Calculated properties

We ran HSE on nitrogen substituting for oxygen in amorphous gallium zinc oxide with Ga:Zn = 5:1 (site: O, original bonds: O–Ga 1.84 Å, O–Ga 1.86 Å, O–Zn 2.03 Å) (remark: a learned potential made the glass; not checked against measurements, and a related check on crystals missed; one site in one model) and found that its transition level above valence band (+1/-1) is 1.91 eV.
We ran dielectric-dependent range-separated hybrid r2SCAN on an adatom of H on free-standing monolayer MoS2 (2H) under 2% biaxial tension (remark: such values missed their lab check) and found that its transition level above valence band (+1/0) is 1.33 eV, its transition level below conduction band (+1/0) is 0.90 eV and its transition level relative to the vacuum level (+1/0) is -5.17 eV.
We ran dielectric-dependent range-separated hybrid r2SCAN on an adatom of Cr on free-standing monolayer 2H-WSe2 (remark: such values missed their lab check) and found that its transition level above valence band (+1/0) is 1.26 eV, its transition level below conduction band (+1/0) is 1.31 eV and its transition level relative to the vacuum level (+1/0) is -4.50 eV.
When a divacancy formed by removing two adjacent Te atoms from the same plane of a free-standing GaTe monolayer is calculated with HSE (remark: the same atoms are lower as another defect; a charge is only barely stable; such values missed their lab check), the transition level above valence band (+2/+1) is 0.05 eV, the transition level below conduction band (+2/+1) is 2.12 eV and the transition level relative to the vacuum level (+2/+1) is -5.68 eV.
When F substituting for O complexed with Li substituting for Zn (F_O–Li_Zn) in IGZO (InGaZnO4) (#10) (cation-ordered phase, lowest-total-energy configuration at each defect charge) is calculated with DD-r2SCAN (remark: not checked against measurements), the transition level above valence band (+1/0) is 0.76 eV, the pressure coefficient of the transition level's height above the valence band (+1/0) is -23 meV/GPa and the pressure coefficient of the transition level's depth below the conduction band (+1/0) is 46 meV/GPa.
When one N atom replacing one O atom in amorphous In-Ga-Zn oxide (In:Ga:Zn atomic ratio 3:1:1) (at the oxygen site whose three bonds to indium measured 2.03, 2.06 and 2.09 Å before defect formation) is calculated with r²SCAN (remark: a learned potential made the glass; not checked against measurements, and a related check on crystals missed; one site in one model), the transition level above valence band (+1/-1) is 1.03 eV.
When Ag substituting for Al (Ag_Al) in wurtzite aluminum nitride is calculated with HSE (remark: less sure for a partly filled d or f shell; the host's gap may be too narrow), the transition level above valence band (+1/0) is 1.01 eV, the transition level below conduction band (+1/0) is 4.59 eV, the transition level above valence band (0/-1) is 1.66 eV, the transition level below conduction band (0/-1) is 3.93 eV, the transition level above valence band (-1/-2) is 2.48 eV and the transition level below conduction band (-1/-2) is 3.12 eV.
When interstitial O in amorphous In-Ga-Zn-O with an In:Ga:Zn atomic ratio of 10:1:1 (site relaxing to a peroxide at q = 0, d(O–Zn) = 2.10 Å and d(O–In) = 2.28 Å on the first O, d(O–In) = 2.18, 2.19, 2.37 Å on the second) is calculated with r²SCAN (remark: a learned potential made the glass; not checked against measurements, and a related check on crystals missed; one site in one model; includes a lasting rearrangement of the glass), the transition level above valence band (0/-2) is 0.80 eV.
When As substituting for B (As_B) in boron nitride (BN) (#216) is calculated with HSE (remark: the host's gap may be too narrow), the transition level above valence band (+2/+1) is 3.96 eV, the transition level below conduction band (+2/+1) is 1.83 eV, the transition level above valence band (+1/0) is 4.31 eV and the transition level below conduction band (+1/0) is 1.48 eV.
Experimentally, SiC (4H, P63mc) has a defect level below the conduction band of 410 meV, or 0.41 eV (for S, donor, cubic site (assignment uncertain), Hall effect) and a defect level below the conduction band of 0.275 eV (for S, donor, shallower level, assigned to hexagonal site, Hall effect). When S on C's site in 4H-SiC (P63mc) (on the hexagonal site of C, net spin 1 μB at charge +1 and 0 μB at charge 0) is calculated with DD-r2SCAN, the transition level above valence band (+1/0) is 2.96 eV and the transition level below conduction band (+1/0) is 0.55 eV.
We ran rev-vdW-DF2 on free-standing InSe monolayer with an Ti adatom (remark: such values missed their lab check) and found that its transition level above valence band (+2/+1) is -0.42 eV, its transition level below conduction band (+2/+1) is 1.89 eV, its transition level relative to the vacuum level (+2/+1) is -6.58 eV, its transition level above valence band (+1/0) is 0.61 eV, its transition level below conduction band (+1/0) is 0.85 eV and its transition level relative to the vacuum level (+1/0) is -5.55 eV.
We ran dielectric-dependent range-separated hybrid r2SCAN on Ge_Sn in free-standing puckered monolayer SnSe (remark: an unsure charge correction; such values missed their lab check) and found that its transition level above valence band (+2/0) is -0.01 eV, its transition level below conduction band (+2/0) is 2.20 eV and its transition level relative to the vacuum level (+2/0) is -5.09 eV.
We ran HSE on Hg substituting for Si (Hg_Si) in beta-silicon nitride (#176) (net magnetization 1 μB (q = -3), 0 μB (q = -4)) (remark: it has rearranged away from the named sites; one charge is never the lowest (negative U); an unsure charge correction) and found that its transition level above valence band (-3/-4) is 4.84 eV and its transition level below conduction band (-3/-4) is 0.92 eV.
In the lab, Si (Fd-3m) shows a defect level below the conduction band of 0.28 eV (for Sr, donor) and a defect level below the conduction band of 0.62 eV (for Sr, donor). We ran DD-RSH-CAM on a substitutional Sr atom (Sr_Si) in c-silicon (remark: not converged with the cell's size) and found that its transition level above valence band (+1/0) is 0.46 eV, its transition level below conduction band (+1/0) is 0.62 eV, its transition level above valence band (0/-1) is 0.72 eV and its transition level below conduction band (0/-1) is 0.37 eV.
We ran r2SCAN with HSE06 band edges on Rh substituting for Ti (Rh_Ti) in anatase titania (remark: less sure for a partly filled d or f shell; the host's gap is unsure) and found that its transition level above valence band (+2/+1) is 1.18 eV, its transition level below conduction band (+2/+1) is 2.46 eV, its transition level above valence band (+1/0) is 1.57 eV, its transition level below conduction band (+1/0) is 2.07 eV, its transition level above valence band (0/-1) is 2.10 eV and its transition level below conduction band (0/-1) is 1.54 eV.
We ran r2SCAN+rVV10 on Cl_N (inner site) in free-standing monolayer MoSi2N4 (remark: such values missed their lab check) and found that its transition level above valence band (+1/0) is 0.57 eV, its transition level below conduction band (+1/0) is 1.33 eV and its transition level relative to the vacuum level (+1/0) is -4.90 eV.